PBEsol predicts that Ni4Pd2Co(11-20) surface (space group R3m, No. 160) (3.9 Å thick film) has an average distance from each atom to its closest neighbor of 2.375 angstrom, a z_max − z_min of the slab's atomic positions of 2.744 angstrom and a closest atom–atom distance of 2.206 angstrom. r2SCAN gives Cu2Ag(110) surface (space group I4/mmm, No. 139) (9.6 Å thick film) an average distance from each atom to its closest neighbor of 2.498 angstrom, a z_max − z_min of the slab's atomic positions of 7.965 angstrom and a closest atom–atom distance of 2.393 angstrom. r2SCAN gives L21 SnPd2Hf(110) surface (9.2 Å thick film) an average distance from each atom to its closest neighbor of 2.761 angstrom, a z_max − z_min of the slab's atomic positions of 7.223 angstrom and a closest atom–atom distance of 2.733 angstrom. r2SCAN gives the (010) surface of Nb3Mo2Ru (space group Cmmm) (13.5 Å film) an average distance from each atom to its closest neighbor of 2.700 angstrom, a z_max − z_min of the slab's atomic positions of 11.22 angstrom and a closest atom–atom distance of 2.618 angstrom. r2SCAN gives the (110) surface of Sc3Ni2Ga (space group P4/mmm) (9.0 Å film) an average distance from each atom to its closest neighbor of 2.611 angstrom, a z_max − z_min of the slab's atomic positions of 6.921 angstrom and a closest atom–atom distance of 2.475 angstrom. r2SCAN predicts that the (110) surface of SrSc4Ni5 (space group P4/mmm) (9.0 Å film) has an average distance from each atom to its closest neighbor of 2.581 angstrom, a z_max − z_min of the slab's atomic positions of 8.244 angstrom and a closest atom–atom distance of 2.445 angstrom. HSE06 predicts that ordered Mg0.5Zn0.5Se(100) surface (space group Pna21, No. 33) (10.6 Å thick film) has an average distance from each atom to its closest neighbor of 2.445 angstrom, a z_max − z_min of the slab's atomic positions of 8.796 angstrom and a closest atom–atom distance of 2.334 angstrom. PBEsol predicts that NiCo4(001) surface (space group Immm, No. 71) (12.2 Å thick film) has an average distance from each atom to its closest neighbor of 2.387 angstrom, a z_max − z_min of the slab's atomic positions of 10.79 angstrom and a closest atom–atom distance of 2.349 angstrom. r2SCAN predicts that Mo3W2Ta3(100) surface (space group Immm, No. 71) (4.8 Å thick film) has an average distance from each atom to its closest neighbor of 2.577 angstrom, a z_max − z_min of the slab's atomic positions of 2.972 angstrom and a closest atom–atom distance of 2.491 angstrom. r2SCAN gives Ga5CuCo4(110) surface (space group P4/mmm, No. 123) (8.0 Å thick film) an average distance from each atom to its closest neighbor of 2.447 angstrom, a z_max − z_min of the slab's atomic positions of 6.559 angstrom and a closest atom–atom distance of 2.399 angstrom. r2SCAN gives In2CuSb2(001) surface (space group P21/c, No. 14) (8.4 Å thick film) an average distance from each atom to its closest neighbor of 2.695 angstrom, a z_max − z_min of the slab's atomic positions of 7.841 angstrom and a closest atom–atom distance of 2.570 angstrom. r2SCAN gives MoW2Ta3(100) surface (space group P2/m, No. 10) (8.4 Å thick film) an average distance from each atom to its closest neighbor of 2.629 angstrom, a z_max − z_min of the slab's atomic positions of 7.118 angstrom and a closest atom–atom distance of 2.468 angstrom. PBEsol predicts that rocksalt CeSb(001) surface (12.5 Å thick film) has an average distance from each atom to its closest neighbor of 3.096 angstrom, a z_max − z_min of the slab's atomic positions of 9.605 angstrom and a closest atom–atom distance of 3.062 angstrom. r2SCAN predicts that Cu2Pd6Ge(10-10) surface (space group P-62m, No. 189) (18.8 Å thick film) has an average distance from each atom to its closest neighbor of 2.554 angstrom, a z_max − z_min of the slab's atomic positions of 17.11 angstrom and a closest atom–atom distance of 2.477 angstrom. HSE06 predicts that PdTl2ClBr3(010) surface (space group Amm2, No. 38) (20.2 Å thick film) has an average distance from each atom to its closest neighbor of 2.651 angstrom, a z_max − z_min of the slab's atomic positions of 20.55 angstrom and a closest atom–atom distance of 2.315 angstrom. r2SCAN predicts that Co2Zr2Sc3(001) surface (space group C2/m, No. 12) (7.4 Å thick film) has an average distance from each atom to its closest neighbor of 2.480 angstrom, a z_max − z_min of the slab's atomic positions of 6.282 angstrom and a closest atom–atom distance of 2.414 angstrom.